monoclinic ordered BeGe0.5Si0.5N2 [P21] | hybrid DFT (HSE06) | κL along the highest-κL direction (BTE, HSE06, 300 K) 78.16 W/m-K
rhombohedral Al3Ge2Sb3 [R3m], temperature: 300 | hybrid DFT (HSE06) | κL along the highest-κL direction (BTE, HSE06, 300 K) 32.26 W/m-K | direction-averaged LTC in the isotopically pure limit at 300 K (phonon BTE at the HSE06 level) 31.39 W/m-K | relative weight of four-phonon processes in the scattering of heat-conducting phonons at 300 K with the HSE06 hybrid functional 13 % | κ-weighted median phonon MFP (HSE06, BTE, 300 K) 239.9 nm | a-axis lattice thermal conductivity at 300 K (BTE, HSE06) 32.26 W/m-K | lattice thermal conductivity along the b axis at 300 K from the Boltzmann transport equation with HSE06 32.26 W/m-K
cubic AuTlZr [F-43m], temperature: 300 | hybrid DFT (HSE06) | κL along the highest-κL direction (BTE, HSE06, 300 K) 9.48 W/m-K | direction-averaged LTC in the isotopically pure limit at 300 K (phonon BTE at the HSE06 level) 9.51 W/m-K | τ_4ph⁻¹/τ_tot⁻¹ for heat-carrying phonons at T = 300 K (HSE06, Boltzmann equation) 6.0 % | κ-weighted median phonon MFP (HSE06, BTE, 300 K) 129.7 nm | a-axis lattice thermal conductivity at 300 K (BTE, HSE06) 9.48 W/m-K | lattice thermal conductivity along the b axis at 300 K from the Boltzmann transport equation with HSE06 9.48 W/m-K
Li3Ti4NbO12 [R3], temperature: 300 | hybrid DFT (HSE06) | κL along the highest-κL direction (BTE, HSE06, 300 K) 2.01 W/m-K | direction-averaged LTC in the isotopically pure limit at 300 K (phonon BTE at the HSE06 level) 1.93 W/m-K | τ_4ph⁻¹/τ_tot⁻¹ for heat-carrying phonons at T = 300 K (HSE06, Boltzmann equation) 19.2 % | κ-weighted median phonon MFP (HSE06, BTE, 300 K) 9.7 nm | a-axis lattice thermal conductivity at 300 K (BTE, HSE06) 1.89 W/m-K | lattice thermal conductivity along the b axis at 300 K from the Boltzmann transport equation with HSE06 1.89 W/m-K
rhombohedral As4O9Pb3 [R3m], temperature: 300 | hybrid DFT (HSE06) | κL along the highest-κL direction (BTE, HSE06, 300 K) 1.08 W/m-K | direction-averaged LTC in the isotopically pure limit at 300 K (phonon BTE at the HSE06 level) 1.05 W/m-K | τ_4ph⁻¹/τ_tot⁻¹ for heat-carrying phonons at T = 300 K (HSE06, Boltzmann equation) 14.6 % | κ-weighted median phonon MFP (HSE06, BTE, 300 K) 19.8 nm | a-axis lattice thermal conductivity at 300 K (BTE, HSE06) 1.08 W/m-K | lattice thermal conductivity along the b axis at 300 K from the Boltzmann transport equation with HSE06 1.08 W/m-K
triclinic AsO5Ta [P-1], temperature: 300 | hybrid DFT (HSE06) | κL along the highest-κL direction (BTE, HSE06, 300 K) 17.06 W/m-K | direction-averaged LTC in the isotopically pure limit at 300 K (phonon BTE at the HSE06 level) 13.84 W/m-K | τ_4ph⁻¹/τ_tot⁻¹ for heat-carrying phonons at T = 300 K (HSE06, Boltzmann equation) 3.0 % | κ-weighted median phonon MFP (HSE06, BTE, 300 K) 82.5 nm | a-axis lattice thermal conductivity at 300 K (BTE, HSE06) 12.47 W/m-K | lattice thermal conductivity along the b axis at 300 K from the Boltzmann transport equation with HSE06 12.29 W/m-K
MgGa2GeN4 [Pmn21], temperature: 300 | hybrid DFT (HSE06) | κL along the highest-κL direction (BTE, HSE06, 300 K) 96.78 W/m-K | direction-averaged LTC in the isotopically pure limit at 300 K (phonon BTE at the HSE06 level) 101.60 W/m-K | τ_4ph⁻¹/τ_tot⁻¹ for heat-carrying phonons at T = 300 K (HSE06, Boltzmann equation) 2.5 % | κ-weighted median phonon MFP (HSE06, BTE, 300 K) 454.2 nm | a-axis lattice thermal conductivity at 300 K (BTE, HSE06) 95.37 W/m-K | lattice thermal conductivity along the b axis at 300 K from the Boltzmann transport equation with HSE06 91.40 W/m-K
kyanite (Al2O5Si), temperature: 300 | hybrid DFT (HSE06) | κL along the highest-κL direction (BTE, HSE06, 300 K) 25.31 W/m-K | direction-averaged LTC in the isotopically pure limit at 300 K (phonon BTE at the HSE06 level) 22.10 W/m-K | τ_4ph⁻¹/τ_tot⁻¹ for heat-carrying phonons at T = 300 K (HSE06, Boltzmann equation) 2.1 % | κ-weighted median phonon MFP (HSE06, BTE, 300 K) 81.7 nm | a-axis lattice thermal conductivity at 300 K (BTE, HSE06) 20.42 W/m-K | lattice thermal conductivity along the b axis at 300 K from the Boltzmann transport equation with HSE06 22.88 W/m-K; vs expt.: thermal conductivity = 14.2 W/(m K) (kyanite, polycrystal, 298 K)
rhombohedral ordered Sr0.5Ca0.5S [R-3m], temperature: 300 | hybrid DFT (HSE06) | κL along the highest-κL direction (BTE, HSE06, 300 K) 8.52 W/m-K | direction-averaged LTC in the isotopically pure limit at 300 K (phonon BTE at the HSE06 level) 8.20 W/m-K | τ_4ph⁻¹/τ_tot⁻¹ for heat-carrying phonons at T = 300 K (HSE06, Boltzmann equation) 9.8 % | κ-weighted median phonon MFP (HSE06, BTE, 300 K) 23.7 nm | a-axis lattice thermal conductivity at 300 K (BTE, HSE06) 8.52 W/m-K | lattice thermal conductivity along the b axis at 300 K from the Boltzmann transport equation with HSE06 8.52 W/m-K
tetragonal GeO6TeZn [P42nm], temperature: 300 | hybrid DFT (HSE06) | κL along the highest-κL direction (BTE, HSE06, 300 K) 15.89 W/m-K | direction-averaged LTC in the isotopically pure limit at 300 K (phonon BTE at the HSE06 level) 15.99 W/m-K | τ_4ph⁻¹/τ_tot⁻¹ for heat-carrying phonons at T = 300 K (HSE06, Boltzmann equation) 4.5 % | κ-weighted median phonon MFP (HSE06, BTE, 300 K) 70.3 nm | a-axis lattice thermal conductivity at 300 K (BTE, HSE06) 15.33 W/m-K | lattice thermal conductivity along the b axis at 300 K from the Boltzmann transport equation with HSE06 15.33 W/m-K
orthorhombic N2RbTa [Pna21], temperature: 300 | hybrid DFT (HSE06) | κL along the highest-κL direction (BTE, HSE06, 300 K) 1.71 W/m-K | direction-averaged LTC in the isotopically pure limit at 300 K (phonon BTE at the HSE06 level) 1.47 W/m-K | τ_4ph⁻¹/τ_tot⁻¹ for heat-carrying phonons at T = 300 K (HSE06, Boltzmann equation) 28.7 % | κ-weighted median phonon MFP (HSE06, BTE, 300 K) 2.9 nm | a-axis lattice thermal conductivity at 300 K (BTE, HSE06) 1.27 W/m-K | lattice thermal conductivity along the b axis at 300 K from the Boltzmann transport equation with HSE06 1.71 W/m-K
rhombohedral O12Sc6Se [R-3] | hybrid DFT (HSE06) | κL along the highest-κL direction (BTE, HSE06, 300 K) 6.85 W/m-K
Hf2Ta2O9 [Amm2], temperature: 300, grain: 20 | hybrid DFT (HSE06) | κL along the highest-κL direction (BTE, HSE06, 300 K) 15.37 W/m-K | direction-averaged LTC in the isotopically pure limit at 300 K (phonon BTE at the HSE06 level) 10.75 W/m-K | τ_4ph⁻¹/τ_tot⁻¹ for heat-carrying phonons at T = 300 K (HSE06, Boltzmann equation) 10.0 % | κ-weighted median phonon MFP (HSE06, BTE, 300 K) 23.9 nm | a-axis lattice thermal conductivity at 300 K (BTE, HSE06) 12.08 W/m-K | lattice thermal conductivity along the b axis at 300 K from the Boltzmann transport equation with HSE06 4.75 W/m-K
HfMo3O8 [P3m1], temperature: 300 | hybrid DFT (HSE06) | κL along the highest-κL direction (BTE, HSE06, 300 K) 15.77 W/m-K | direction-averaged LTC in the isotopically pure limit at 300 K (phonon BTE at the HSE06 level) 14.62 W/m-K | τ_4ph⁻¹/τ_tot⁻¹ for heat-carrying phonons at T = 300 K (HSE06, Boltzmann equation) 2.8 % | κ-weighted median phonon MFP (HSE06, BTE, 300 K) 65.5 nm | a-axis lattice thermal conductivity at 300 K (BTE, HSE06) 15.77 W/m-K | lattice thermal conductivity along the b axis at 300 K from the Boltzmann transport equation with HSE06 15.77 W/m-K
monoclinic AlVO4 (aluminum vanadate) [C2/m], temperature: 300 | hybrid DFT (HSE06) | κL along the highest-κL direction (BTE, HSE06, 300 K) 17.88 W/m-K | direction-averaged LTC in the isotopically pure limit at 300 K (phonon BTE at the HSE06 level) 13.91 W/m-K | τ_4ph⁻¹/τ_tot⁻¹ for heat-carrying phonons at T = 300 K (HSE06, Boltzmann equation) 8.3 % | κ-weighted median phonon MFP (HSE06, BTE, 300 K) 50.0 nm | a-axis lattice thermal conductivity at 300 K (BTE, HSE06) 13.90 W/m-K | lattice thermal conductivity along the b axis at 300 K from the Boltzmann transport equation with HSE06 17.88 W/m-K
rhombohedral GeN4Si2 [R-3] | hybrid DFT (HSE06) | κL along the highest-κL direction (BTE, HSE06, 300 K) 104.39 W/m-K
hexagonal BaNiO3 (barium nickelate) [P63cm], temperature: 300 | hybrid DFT (HSE06) | κL along the highest-κL direction (BTE, HSE06, 300 K) 37.56 W/m-K | direction-averaged LTC in the isotopically pure limit at 300 K (phonon BTE at the HSE06 level) 15.73 W/m-K | τ_4ph⁻¹/τ_tot⁻¹ for heat-carrying phonons at T = 300 K (HSE06, Boltzmann equation) 8.6 % | κ-weighted median phonon MFP (HSE06, BTE, 300 K) 17.9 nm | a-axis lattice thermal conductivity at 300 K (BTE, HSE06) 2.29 W/m-K | lattice thermal conductivity along the b axis at 300 K from the Boltzmann transport equation with HSE06 2.29 W/m-K
cubic barium fluoride [Fm-3m], temperature: 300 | hybrid DFT (HSE06) | κL along the highest-κL direction (BTE, HSE06, 300 K) 5.27 W/m-K | direction-averaged LTC in the isotopically pure limit at 300 K (phonon BTE at the HSE06 level) 5.28 W/m-K | τ_4ph⁻¹/τ_tot⁻¹ for heat-carrying phonons at T = 300 K (HSE06, Boltzmann equation) 9.2 % | κ-weighted median phonon MFP (HSE06, BTE, 300 K) 32.3 nm | a-axis lattice thermal conductivity at 300 K (BTE, HSE06) 5.27 W/m-K | lattice thermal conductivity along the b axis at 300 K from the Boltzmann transport equation with HSE06 5.27 W/m-K; vs expt.: thermal conductivity = 11 W/(m K) (single crystal, 300 K)
MgCdSn2P4 [I-4], temperature: 300 | hybrid DFT (HSE06) | κL along the highest-κL direction (BTE, HSE06, 300 K) 17.10 W/m-K | direction-averaged LTC in the isotopically pure limit at 300 K (phonon BTE at the HSE06 level) 17.50 W/m-K | τ_4ph⁻¹/τ_tot⁻¹ for heat-carrying phonons at T = 300 K (HSE06, Boltzmann equation) 12.7 % | κ-weighted median phonon MFP (HSE06, BTE, 300 K) 361.2 nm | a-axis lattice thermal conductivity at 300 K (BTE, HSE06) 16.29 W/m-K | lattice thermal conductivity along the b axis at 300 K from the Boltzmann transport equation with HSE06 16.29 W/m-K
tetragonal NaAuO2 (sodium aurate) [I41/amd] | hybrid DFT (HSE06) | κL along the highest-κL direction (BTE, HSE06, 300 K) 5.76 W/m-K
orthorhombic PSSi [Pnma], temperature: 300 | hybrid DFT (HSE06) | κL along the highest-κL direction (BTE, HSE06, 300 K) 44.46 W/m-K | direction-averaged LTC in the isotopically pure limit at 300 K (phonon BTE at the HSE06 level) 20.62 W/m-K | τ_4ph⁻¹/τ_tot⁻¹ for heat-carrying phonons at T = 300 K (HSE06, Boltzmann equation) 7.8 % | κ-weighted median phonon MFP (HSE06, BTE, 300 K) 58.4 nm | a-axis lattice thermal conductivity at 300 K (BTE, HSE06) 9.67 W/m-K | lattice thermal conductivity along the b axis at 300 K from the Boltzmann transport equation with HSE06 44.46 W/m-K
tetragonal BeS2Zn [I-42d], temperature: 300 | hybrid DFT (HSE06) | κL along the highest-κL direction (BTE, HSE06, 300 K) 21.39 W/m-K | direction-averaged LTC in the isotopically pure limit at 300 K (phonon BTE at the HSE06 level) 22.29 W/m-K | τ_4ph⁻¹/τ_tot⁻¹ for heat-carrying phonons at T = 300 K (HSE06, Boltzmann equation) 6.8 % | κ-weighted median phonon MFP (HSE06, BTE, 300 K) 247.2 nm | a-axis lattice thermal conductivity at 300 K (BTE, HSE06) 21.39 W/m-K | lattice thermal conductivity along the b axis at 300 K from the Boltzmann transport equation with HSE06 21.39 W/m-K
monoclinic CuK5O4 [Cc], temperature: 300 | hybrid DFT (HSE06) | κL along the highest-κL direction (BTE, HSE06, 300 K) 1.25 W/m-K | direction-averaged LTC in the isotopically pure limit at 300 K (phonon BTE at the HSE06 level) 0.97 W/m-K | τ_4ph⁻¹/τ_tot⁻¹ for heat-carrying phonons at T = 300 K (HSE06, Boltzmann equation) 13.4 % | κ-weighted median phonon MFP (HSE06, BTE, 300 K) 9.9 nm | a-axis lattice thermal conductivity at 300 K (BTE, HSE06) 1.25 W/m-K | lattice thermal conductivity along the b axis at 300 K from the Boltzmann transport equation with HSE06 0.80 W/m-K
TlCuThTe3 [Pnma], temperature: 300 | hybrid DFT (HSE06) | κL along the highest-κL direction (BTE, HSE06, 300 K) 0.64 W/m-K | direction-averaged LTC in the isotopically pure limit at 300 K (phonon BTE at the HSE06 level) 0.56 W/m-K | τ_4ph⁻¹/τ_tot⁻¹ for heat-carrying phonons at T = 300 K (HSE06, Boltzmann equation) 11.3 % | κ-weighted median phonon MFP (HSE06, BTE, 300 K) 19.2 nm | a-axis lattice thermal conductivity at 300 K (BTE, HSE06) 0.51 W/m-K | lattice thermal conductivity along the b axis at 300 K from the Boltzmann transport equation with HSE06 0.64 W/m-K